First-principles data

1L Al2Se2Te (α-In2Se3 prototype, bottom→top Se-Al-Se-Al-Te), the polar form is the one with its fourfold metal below, uniform polarization reversal at fixed lattice, starting with the fourfold metal below and sixfold above, s is the path length over all atoms by r²SCAN+rVV10 (remark: not checked against measurements) -> energy relative to the start at s = 2.5 Å 247.5 meV per 5-atom cell, energy relative to the start at s = 2.92 Å 220.0 meV per 5-atom cell, energy relative to the start at s = 3.24 Å 192.5 meV per 5-atom cell, energy relative to the start at s = 3.61 Å 158.1 meV per 5-atom cell, energy relative to the start at s = 3.96 Å 123.9 meV per 5-atom cell, energy relative to the start at s = 4.31 Å 95.8 meV per 5-atom cell